With r2SCAN meta-GGA, we obtain for Al3Hf4SiC7 (space group P3m1) a bulk modulus B of 213 GPa. With r2SCAN+U, we obtain for V2W2O11 (space group R-3m) a bulk modulus B of 53 GPa. Calculations on Th5BaP4 (space group P-3m1) with DFT (PBEsol) yield a bulk modulus B of 53 GPa. Calculations on Zr4CN2Cl2 (space group P-3m1) with r2SCAN+D4 yield a bulk modulus B of 74 GPa. Calculations on Cu2La2O5 (space group Pbam) with r2SCAN meta-GGA yield a bulk modulus B of 136 GPa. Calculations on Sc3LiAs2TeS (space group P21/m) with r2SCAN meta-GGA yield a bulk modulus B of 56 GPa. Calculations on MgLuF5 (space group P21/c) with r2SCAN meta-GGA yield a bulk modulus B of 59 GPa. With r2SCAN meta-GGA, we obtain for BiO2 (space group C2/c) a bulk modulus B of 79 GPa. Calculations on Re4TlRb3Te10 (space group R3) with r2SCAN+rVV10 yield a bulk modulus B of 19 GPa. With r2SCAN+rVV10, we obtain for Na4ZnP2 (space group R-3m) a bulk modulus B of 27 GPa. Calculations on Ni2Ge3O8 (space group C2/m) with r2SCAN+U yield a bulk modulus B of 169 GPa. With r2SCAN meta-GGA, we obtain for Al2Be13Co3 (space group I-4m2) a bulk modulus B of 159 GPa.